| compound | system | functional | remark | thermochemical threshold energy at 0 K [eV] |
|---|---|---|---|---|
| gas-phase dissociative ionization e⁻ + GaMe2(CH2SiMe3) → GaMe2⁺ + CH2SiMe3 + 2 e⁻ | - | PBE0-D3(BJ)//ωB97X-D3(BJ) | not checked against measurements | 9.11 |
| gas-phase dissociative ionization e⁻ + InMe2(GeH3) → InMe(GeH3)⁺ + CH3 + 2 e⁻ | - | B2GP-PLYP-D3(BJ)//ωB97X-D3(BJ) | not checked against measurements | 8.45 |
| gas-phase dissociative ionization e⁻ + PhNO2 → C6H4NO2 (SMILES O=[N+]([O-])c1[c]cccc1) + H⁺ + 2 e⁻ | parent molecule: nitrobenzene | r2SCAN-D4//ωB97X-D3(BJ) | - | 18.28 |
| gas-phase dissociative ionization e⁻ + Sn(vinyl) → Sn⁺ + C2H3 + 2 e⁻ | - | B2GP-PLYP-D3(BJ)//ωB97X-D3(BJ) | not checked against measurements | 9.75 |
| the gas-phase dissociative ionization e⁻ + Cu(acac)(C2H4) → Cu(acac) + C2H4⁺ + 2 e⁻ | acac: acetylacetonato | B2GP-PLYP-D3(BJ)//ωB97X-D3(BJ) | not checked against measurements | 11.99 |
| gas-phase dissociative electron attachment e⁻ + MoCpH(CO)3 → MoH(CO)3 + Cp⁻ | - | PBE0-D3(BJ)//ωB97X-D3(BJ) | not checked against measurements | 3.21 |
| dissociative (e,2e) reaction of gas-phase SnCl3(NSi2H6) leading to neutral SnCl2(NSi2H6) and the Cl⁺ ion | - | ωB97M-V//ωB97X-D3(BJ) | not checked against measurements | 16.63 |
| gas-phase dissociative ionization e⁻ + MeCH=NH → CH2CHNH + H⁺ + 2 e⁻ | parent molecule: ethanimine | B2GP-PLYP-D3(BJ)//ωB97X-D3(BJ) | this method's mean absolute error is over its lab check's limit | 17.44 |
| gas-phase dissociative ionization e⁻ + PdCpF → PdCp⁺ + F + 2 e⁻ | - | PBE0-D3(BJ)//ωB97X-D3(BJ) | not checked against measurements; a ground state's spin is unsure | 10.55 |
| gas-phase dissociative electron attachment e⁻ + Ge(NMe2)4 → Ge(NMe2)3⁻ + NMe2 | - | B2GP-PLYP-D3(BJ)//ωB97X-D3(BJ) | not checked against measurements | 1.40 |
| the gas-phase dissociative ionization e⁻ + Zr(OMe)3(SMe) → Zr(OMe)2(SMe)⁺ + OCH3 + 2 e⁻ | - | PBE0-D3(BJ)//ωB97X-D3(BJ) | not checked against measurements | 10.71 |
| the gas-phase dissociative ionization e⁻ + GaHEt → GaEt⁺ + H + 2 e⁻ | - | CCSD(T)//ωB97X-D3(BJ) | not checked against measurements | 9.09 |
| the gas-phase ion-pair formation e⁻ + Si(iBu)F2 → SiF2⁻ + iBu⁺ (rearranged) + e⁻ | - | B2GP-PLYP-D3(BJ)//ωB97X-D3(BJ) | not checked against measurements | 7.86 |
| gas-phase dissociative ionization e⁻ + SnH3Ph → SnH3⁺ + Ph + 2 e⁻ | - | PBE0-D3(BJ)//ωB97X-D3(BJ) | not checked against measurements | 10.82 |
| gas-phase dissociative electron attachment e⁻ + RhCp(CO)(PMe3) → Rh(CO)(PMe3)⁻ + Cp | - | ωB97M-V//ωB97X-D3(BJ) | not checked against measurements | 2.83 |
| dissociative electron attachment to gas-phase SiH(OH) producing SiH⁻ and OH | - | PBE0-D3(BJ)//ωB97X-D3(BJ) | not checked against measurements | 3.61 |
| the gas-phase dissociative electron attachment e⁻ + ZnEtPh → ZnPh⁻ + C2H5 | - | ωB97M-V//ωB97X-D3(BJ) | not checked against measurements | 1.70 |
| gas-phase dissociative ionization e⁻ + ZnMe(NiPr2) → ZnMe + NiPr2⁺ (rearranged) + 2 e⁻ | - | r2SCAN-D4//ωB97X-D3(BJ) | not checked against measurements | 8.17 |
| reaction WCl5(AsH3)(g) + e⁻ → WCl4(AsH3)⁺(g) + Cl(g) + 2e⁻ | - | ωB97M-V//ωB97X-D3(BJ) | not checked against measurements | 10.39 |
| gas-phase ion-pair formation e⁻ + SiMe2(NC4H8) → SiMe2⁻ + NC4H8⁺ (rearranged) + e⁻ | ligand: pyrrolidino | CCSD(T)//ωB97X-D3(BJ) | not checked against measurements | 7.67 |
| gas-phase ion-pair formation e⁻ + SiMe3(NiPr2) → SiMe2(NiPr2)⁺ + CH3⁻ + e⁻ | - | B2GP-PLYP-D3(BJ)//ωB97X-D3(BJ) | not checked against measurements | 8.94 |
| reaction ScCl2(g) + e⁻ → ScCl⁺(g) + Cl(g) + 2e⁻ | - | PBE0-D3(BJ)//ωB97X-D3(BJ) | not checked against measurements | 11.39 |
| dissociation of gas-phase CH3CHF2 on electron capture into neutral H and a loose fragment complex of overall formula CHF2CH2⁻ | parent molecule: 1,1-difluoroethane | r2SCAN-D4//ωB97X-D3(BJ) | not checked against measurements | 2.57 |
| gas-phase dissociative electron attachment e⁻ + 1-C6H12 → nPr + allyl⁻ | parent molecule: 1-hexene, allyl: allyl radical | B2GP-PLYP-D3(BJ)//ωB97X-D3(BJ) | not checked against measurements | 2.59 |
| gas-phase dissociative ionization e⁻ + InH3(PMe3) → InH2(PMe3) + H⁺ + 2 e⁻ | - | PBE0-D3(BJ)//ωB97X-D3(BJ) | not checked against measurements | 16.63 |
| gas-phase negative-ion formation process PCl + e⁻ → Cl + P⁻ | - | CCSD(T)//ωB97X-D3(BJ) | not checked against measurements | 2.51 |
| gas-phase dissociative ionization e⁻ + WCl5(OEt) → WCl5⁺ + OEt + 2 e⁻ | - | PBE0-D3(BJ)//ωB97X-D3(BJ) | not checked against measurements; a structure keeps a stray imaginary mode | 11.26 |
| gas-phase dissociative electron attachment e⁻ + tBuSH → StBu⁻ + H | parent molecule: tert-butanethiol | ωB97M-V//ωB97X-D3(BJ) | not checked against measurements | 1.69 |
| gas-phase dissociative electron attachment e⁻ + SiI(OMe)3 → SiI(OMe)2⁻ + OCH3 | - | r2SCAN-D4//ωB97X-D3(BJ) | not checked against measurements | 2.59 |
| gas-phase dissociative electron attachment e⁻ + Ge(dmamp)2 → Ge(dmamp)⁻ (rearranged) + dmamp | dmamp: 1-dimethylamino-2-methyl-2-propoxo | r2SCAN-D4//ωB97X-D3(BJ) | not checked against measurements | 3.48 |
| the gas-phase ion-pair formation e⁻ + SeH(OMe) → SeH⁻ + OCH3⁺ (rearranged) + e⁻ | - | B2GP-PLYP-D3(BJ)//ωB97X-D3(BJ) | not checked against measurements | 7.22 |
| CCl2I⁻ formation by electron attachment to gas-phase CHCl2I with loss of a neutral hydrogen atom | - | CCSD(T)//ωB97X-D3(BJ) | not checked against measurements | 1.69 |